When Al solute diffusion along the fcc-Ir Σ7 (321)/[1̄11] symmetric tilt GB is calculated with r2SCAN (remark: this method missed its lab check), the energy of substitutional Al above the most favourable Al configuration there is 0.00 eV, the relative energy of the substitutional Al–vacancy pair on Ir sites, referenced to the most stable Al state there is 1.19 eV and the ΔE of the Al interstitial or interstitialcy vs. the most stable Al configuration there is 1.06 eV.